DFT results

Compound  Symmetry  Case  Method  Result
LiF<sub>2</sub>H  R-3m, no. 166  +3% (11-20) biaxial strain  PBEsol  energy relative to the unstrained cell 6.645 meV/atom; mean in-plane stress, positive in tension 4.045 GPa
anticotunnite dilithium oxide  -  +1.5% axial strain in the [001] direction  PET-MAD-S 1.6+D3(BJ) (machine-learned potential)  energy relative to the unstrained cell 0.813 meV/atom; uniaxial stress, positive in tension 2.332 GPa
NpRh2Ge2  I4/mmm  +3% uniaxial strain along [001]  MACE-MPA-0 (machine-learned potential)  energy relative to the unstrained cell 6.253 meV/atom; uniaxial stress, positive in tension 3.699 GPa
Ge<sub>3</sub>Si<sub>4</sub>C<sub>3</sub>  R3m, no. 160  +1.5% axial strain in the [11-20] direction  PET-OMAD-S (machine-learned potential)  energy relative to the unstrained cell 1.431 meV/atom; uniaxial stress, positive in tension 2.199 GPa
Ca<sub>2</sub>TiRh<sub>3</sub>  R-3m, no. 166  +3.6% (11-20) biaxial strain  PET-MAD-S 1.6 (machine-learned potential)  energy relative to the unstrained cell 28.48 meV/atom; mean in-plane stress, positive in tension 6.650 GPa
ZrSnSi<sub>2</sub>O<sub>8</sub>  I-4, no. 82  -3% (001) biaxial strain  MS-B86bl  energy relative to the unstrained cell 27.14 meV/atom; mean in-plane stress, positive in tension -14.28 GPa
ScAlCl<sub>6</sub>  -  two-dimensional (2D) nanosheet, under an in-plane biaxial strain of +3%  PET-OMat-S (machine-learned potential)  energy relative to the unstrained cell 9.110 meV/atom; mean in-plane stress, positive in tension 1.090 N/m
β-plumbic oxide  P4<sub>2</sub>/mnm, no. 136  +2% (001) biaxial strain  CHGNet 0.3.0 (machine-learned potential)  energy relative to the unstrained cell 4.170 meV/atom; mean in-plane stress, positive in tension 1.836 GPa